Simulation summary

LDA run on ScNbO4 (C2/m) (remark: doubtful) finished: hole mass (harmonic mean over directions) = 5.215 m_e
r²SCAN run on Mg4SeO3 (Pm-3m) finished: hole mass (harmonic mean over directions) = 0.686 m_e
GGA-PBEsol run on CsRbTl2Hg2S4 (P2), +1% biaxial strain in the (001) plane, other dimensions held (remark: without LO-TO splitting) finished: top optical phonon = 352 cm-1
r²SCAN0 run on ZnCaP (C2/m) finished: volume = 21.2 Å³/atom
OFR2 run on PdGeSi (I4mm) finished: energy of formation = 0.04 eV/atom
LDA run on SiTe2 (silicon ditelluride) (Ibam), -0.75% equibiaxial strain in (001) finished: lowest optical phonon at the zone centre (negative if imaginary) = 50.00 cm⁻¹
BEEF-vdW run on ordered Cd0.5Hg0.5Sb2S4 (C2/m) finished: hole mass (harmonic mean over directions) = 0.711 m_e
r²SCAN+rVV10 run on Si5C (P3m1), +0.8% equibiaxial strain in (0001) finished: density of states within about 0.2 eV of the Fermi level = 0.060 states/eV per atom, energy relative to the unstrained cell = 1.368 meV/atom, mean in-plane stress, positive in tension = 1.712 GPa
AM05 run on Mg3CaH4N4 (P2) finished: elastic Debye temperature = 535.2 K
r²SCAN run on stannite GaZn2CuS4 finished: lowest optical phonon at the zone centre (negative if imaginary) = 87.36 cm⁻¹, mean lattice thermal conductivity at 300 K = 15.69 W/(m K), lattice thermal conductivity across the c axis at 300 K = 15.38 W/(m K), lattice thermal conductivity along the c axis at 300 K = 16.30 W/(m K), mean lattice thermal conductivity at 300 K with a single isotope of each element = 15.95 W/(m K)
GW (G0W0@HSE06) run on Rb4HCl2Br (P2/m) finished: theoretical band gap = 6.32 eV
GGA-PBEsol run on P2Se3 (P21/m) finished: volume = 21.6 Å³/atom
GGA-PBEsol run on AuPdPtZr (Pmmm) finished: lowest optical phonon at the zone centre (negative if imaginary) = 82.25 cm⁻¹
r²SCAN+D4 run on Cs2TeI4 (I4/mmm) finished: volume = 52.4 Å³/atom
r²SCAN run on In2Ag3La (Cmmm) finished: energy of formation = -0.34 eV/atom
GLLB-SC run on ZnSiN2 (zinc silicon nitride) (P3m1) finished: mean electron mass = 0.27 m_e
SevenNet-0 (machine-learned potential) run on K5H4F (R-3m) finished: shear modulus (Hill average) = 10.52 GPa, Young's modulus (Hill average) = 27.08 GPa, elastic constant C11 = 35.07 GPa, elastic constant C12 = 14.98 GPa, elastic constant C13 = 13.42 GPa, elastic constant C33 = 36.67 GPa
optB88-vdW run on GaAl4Pt (P4/mmm) finished: density of states within about 0.2 eV of the Fermi level = 0.265 states/eV per atom
revTPSS run on OsLuSi3 (I4mm) (remark: doubtful: the pseudopotential, basis or grid may have caused an error) finished: energy of formation = -0.63 eV/atom
PET-MAD-S 1.6 (machine-learned potential) run on PbGe3Si (Imm2), -3% uniaxial strain along [010] finished: volume = 25.4 Å³/atom
HSE run on CuAgZnSiSTe3 (P1), +1.6% biaxial strain in the (001) plane, other dimensions held (remark: without LO-TO splitting) finished: top optical phonon = 433 cm-1
TASK run on wurtzite SiGe (P63mc) finished: theoretical band gap = 1.04 eV; vs experiment: Si0.5Ge0.5 (alloy, amorphous): optical gap 1.45 eV (film, hydrogenated a-Si,Ge:H, about 50 at.% Ge, glow discharge, Tauc plot)
HSE run on Zr2Ni2Sn (Cmmm), +0.75% biaxial strain in the (010) plane finished: lowest optical phonon at the zone centre (negative if imaginary) = 89.10 cm⁻¹
Stillinger-Weber (force field) run on ordered ZnS0.4Se0.4Te0.2 (R3m), +3% equibiaxial strain in (10-10) finished: volume = 23.8 Å³/atom